Within transition-state theory on PBE0-D3(BJ), the gas-phase reaction Ga(iBu)3 → GaH(iBu)2 + Me2C=CH2 (remark: not checked against measurements) is found to have a log10 of the high-pressure rate constant in s⁻¹ (200 °C) of -0.8, a log10 of the high-pressure rate constant in s⁻¹ (300 °C) of 1.7 and a log10 of the high-pressure rate constant in s⁻¹ (400 °C) of 3.5. Within r²SCAN-D4//PBE0-D3(BJ), the gas-phase reaction Hf(NMe2)3(OtBu) → Hf(NMe2)3(OH) + Me2C=CH2 (remark: not checked against measurements) is found to have an activation enthalpy at 298 K (one step) of 232.3 kJ/mol. Within r²SCAN on r²SCAN+rVV10 geometries, a C atom (bonded to 2 H and 2 C) of intact adsorbed Si(nPr)Cl3 on a-Al2O3 functionalized with OH at 7.2 groups/nm² (surface coverage 0.90 nm⁻²) (remark: one small patch, and a learned potential made the glass; the surface is metastable, as it has a lower form; at best metastable, as a reacted form is lower; a bond of the surface opens) is found to have a Bader charge of C (ground state) of 0.01 e, a Bader charge of C (with the core hole, counting its charge) of -1.07 e and an adsorbate's gain of Bader electrons with the core hole (which overstates the charge transfer) of 0.07. a Si dangling bond back-bonded to three O atoms near the SiO2/Si(001) interface (3.1 Å into the amorphous SiO2 from interface 1, total charge +1, reaction: Si-H + H on an anion → bare Si + H2) was studied in HSE06 (remark: one path at one site in one model; the H2 is bound to the site; this method missed its lab check), where its forward barrier equals 1.15 eV, its reverse barrier equals 0.22 eV and its reaction energy (final less initial state) equals 0.92 eV. the surface reaction RuCl2_ads + H_ads → RuCl_ads + HCl_ads on Ru/Si-terminated CsCl-structure RuSi(110) was studied in harmonic transition-state theory on r²SCAN+rVV10//rev-vdW-DF2 (remark: the same calculation in rev-vdW-DF2 missed its lab check on barriers), where its log10 of the forward rate constant in s⁻¹ (200 °C, per site at unit coverages) equals -2.7, its log10 of the forward rate constant in s⁻¹ (300 °C, per site at unit coverages) equals 0.1, its log10 of the forward rate constant in s⁻¹ (400 °C, per site at unit coverages) equals 2.1 and its log10 of the backward rate constant in s⁻¹ (300 °C, per site at unit coverages) equals 10.8. SiHN(CH3)2* → SiN(CH3)2* + H* on the Si-terminated tetragonal WSi2(112) surface was studied in harmonic transition-state theory on r²SCAN+rVV10//rev-vdW-DF2 (remark: the same calculation in rev-vdW-DF2 missed its lab check on barriers; the surface itself rearranges; the barrier may be too low, as DFT didn't follow the whole path), where its log10 of the forward rate constant in s⁻¹ (200 °C) equals 3.4, its log10 of the forward rate constant in s⁻¹ (300 °C) equals 5.3 and its log10 of the forward rate constant in s⁻¹ (400 °C) equals 6.6. the transition state of the gas-phase silylation Rh(acac)(cod) + SiH4 → Rh(SiH3)(cod) + Hacac (singlet path, step 2 of 2; Hacac: acetylacetone (enol), acac: acetylacetonate, cod: 1,5-cyclooctadiene) was studied in ωB97X-D3(BJ), where its H-O distance (bond that the reaction forms) equals 1.70 Å and its H-O Mayer bond order (bond that the reaction forms) equals 0.10. Within CCSD(T)//PBE0-D3(BJ), the gas-phase reaction CH2CHCHCO → CH2CHCH + CO (remark: not checked against measurements; a large T1 diagnostic; a species has a lower, rearranged form) is found to have a reaction enthalpy at 298 K of 264.9 kJ/mol. Within r2SCAN, interstitial hydrogen in amorphous InGaZnO4 quenched at 3 K/ps (168-atom cell, configuration 5, Fermi energy at the conduction band edge, ½H2 reference) (remark: a learned potential made the glass; not checked against measurements) is found to have a formation energy at the most stable site (charge +1) of -1.04 eV and a formation energy at the most stable site (charge -1, counting only the hydride at -1) of 0.81 eV. Within PBEsol ΔSCF on r²SCAN+rVV10 geometries, a surface Ir atom (bonded to 9 Ir, and to N of the adsorbate; 1.1 Å below the adsorbate-free surface's top heavy atom) beside intact adsorbed HNMe2 on Ir(111), with a quarter layer of O in fcc hollows (2×2) (coverage 0.98 per nm²) (remark: its lab check passed, but had no case like this) is found to have a core-level Ir 4f7/2 binding energy (from the Fermi level, calibrated to one measured line) of 60.49 eV and a core-level Ir 4f7/2 binding-energy shift (relative to the substrate's own line) of -0.32 eV. Within r²SCAN ΔSCF on r²SCAN+rVV10 geometries, a Si atom (in ClH2Si; bonded to 2 H and Cl, and to Ti of the surface) of reacted SiH2Cl2 (split into ClH2Si (on Ti) and Cl (on Ti)) on bare TiN(100) (coverage 0.86 per nm²) (remark: its lab check passed, but had no case like this; other products may be lower) is found to have a core-level Si 2p3/2 binding energy (from the Fermi level, calibrated to one measured line) of 100.20 eV. The P_C-F_i complex in 4H-SiC (4H polytype, charge 0, on the C site with 4 Si at 1.88 to 1.90 Å, atom: P with 4 Si at 2.10 to 2.18 Å and 1 F at 2.25 Å, part of the defect) was studied in r²SCAN ΔSCF (remark: such values missed their lab check, which had only other elements), where its core-level P 2p binding-energy shift (relative to P on Si's site at charge +1) equals -3.56 eV, its initial-state part of the P 2p shift (relative to P on Si's site at charge +1) equals -3.46 eV and its final-state (screening) part of the P 2p shift (relative to P on Si's site at charge +1) equals -0.10 eV. Within r2SCAN, w-Zn0.67Mg0.33O with 2.08% Ce and 2.08% compensating vacancies on the cation sublattice (zero stress, one Zn30Mg16CeO48 special quasirandom structure (SQS)) (remark: not checked against measurements) is found to have an electromechanical coupling kt² of 12.5 %. Within RPBE on rescaled r²SCAN geometries (VASP), aluminum on a scandium site at a coherent twin boundary (CTB) on (111) in Al3Sc in No. 221 (reflection twin, referenced to its site in the bulk) (remark: not checked against measurements) is found to have a site energy (0.0 Å from the fault's middle, beside 12 Al) of -0.106 eV and a site energy (2.3 Å from the fault's middle, beside 12 Al) of -0.148 eV. dissociative electron ionisation of an isolated BiI molecule (products: Bi, I⁺, 2 e⁻) was studied in r²SCAN-D4//ωB97X-D3(BJ) (remark: not checked against measurements), where its thermochemical threshold energy at 0 K equals 12.58 eV. Silver as a solute on the (0001) face of Ru in No. 194 (B ledge (close-packed, triangular-microfacet riser) in an alternating A/B step train on the (01-19) vicinal plane, not reconstructed, 10.5 Å mean terrace width, one Ag for each 8.1 Å of ledge, vs. Ag occupying an outermost-layer Ru lattice site in the middle of the terrace) was studied in r²SCAN+rVV10 on rescaled PBEsol geometries (remark: not checked against measurements), where its site energy (in place of a step-edge Ru atom) equals -0.27 eV, its site energy (in place of a top-layer Ru atom at the step's foot) equals 1.21 eV, its site energy (attached to the step as an adatom, with the extra Ru atom at the bulk's energy) equals -0.27 eV and its site energy (as an adatom on the terrace, with the extra Ru atom at the bulk's energy) equals 0.18 eV. Within r²SCAN molecular dynamics, the recoil ejection of Cl from the surface of Si(100)-(2×1), with one OH and one H on each dimer, and every OH on the same side of the row, then modified (OH replaced by Cl: 0.8 per nm²) (kick along the outward normal to the Cl atom, which has 1 Cl-Si bond to the surface and lies 0.14 Å below the highest atom, 1.18 nm² cell at 0 K, one trajectory after a recoil of 4.953 eV) is found to have a greatest force pulling the Cl back of 2.43 eV/Å, a rise of the Cl at the greatest force of 0.59 Å, an angle of its flight from the normal (as the Cl comes clear) of 15 degrees, a kinetic energy of its lateral motion (as the Cl comes clear) of 0.05 eV, a kinetic energy of the slab (as the Cl comes clear) of 0.26 eV and a largest displacement in the slab (as the Cl comes clear) of 0.37 Å. the fcc Cu(111) / 1 atomic plane of bcc W(110) / fcc Cu(111) junction (listed from the bottom up, matched at 9:7:9 surface cells, strained by up to 1.7%, each crystal's close-packed rows turned from the last one's by 7° then 7°, the two leads aligned) was studied in r2SCAN (remark: this method missed its lab check; an idealized interface), where its work of adhesion (between the W and the upper Cu) equals 4.16 J/m². The reaction Mo(NMe2)4 → C8H23MoN4* + H* (by C-H scission; Mo(NMe2)4 = tetrakis(dimethylamido)molybdenum) on clean Co(0001) (A = 0.84 nm² per cell) was studied in optB88-vdW//r²SCAN+rVV10 (remark: r2SCAN+rVV10 missed its lab check on barriers; crowded by its periodic images), where its activation barrier (from the adsorbed state) equals 0.71 eV and its transition-state energy (relative to the separated reactants) equals -1.99 eV. Within r²SCAN with semicore states, an In atom (bonded to 5 O at 1.99 to 2.24 Å) in amorphous In-Ga-Zn oxide (In:Ga:Zn = 3:1:2) (defect-free, quenched sample 1) (remark: such values missed their lab check, which had only other elements; a learned potential made the glass) is found to have a quadrupole coupling C_Q of ¹¹⁵In of -289 MHz. Within r²SCAN+rVV10, the reaction O-Ru(EtCp)* + O3 → O-Ru(EtCpO3)* (oxidant's insertion; following O-H* + Ru(EtCp)(dmpd) → O-Ru(EtCp)* + Hdmpd; the grafted Ru is bonded to one O and one OH of the surface; dmpd = 2,4-dimethylpentadienyl) on α-cristobalite SiO2(101) with single silanols (one OH per surface Si) at 4.9 per nm² (A = 1.63 nm² per surface cell) is found to have a length of the new C-O bond in the product (shorter of two) of 1.44 Å and a length of the new C-O bond in the product (longer of two) of 1.45 Å. the aqueous conversion of [GaCl3(H2O)] (tetrahedral, singlet) to [GaCl3(H2O)2] (trigonal bipyramidal, singlet) (balanced with H2O(l)) was studied in LC-ωPBE-D3(BJ)/SMD//B3LYP-D4 with no outer waters (remark: not checked against measurements), where its standard Gibbs energy change at 25 °C equals 12.3 kJ/mol. Rh_W substitutional defect in amorphous W4N (mean value over the sites sampled) was studied in r2SCAN (remark: not checked against measurements; a learned potential made the glass), where its substitution energy (against bulk Rh and bulk W) equals -0.28 eV. Within ωB97X-D3(BJ), gaseous GeF3(OH)⁻ (doublet, anion of: trifluoro(hydroxy)germane) is found to have a Hirshfeld charge on the Ge atom of 0.31 e, a least positive Hirshfeld charge on one F atom of -0.37 e, a most positive Hirshfeld charge on one F atom of -0.32 e, a Hirshfeld charge on the hydroxo ligand of -0.27 e, a Hirshfeld spin population on the Ge atom of 0.63 and a lowest Hirshfeld spin population on one F atom of 0.04.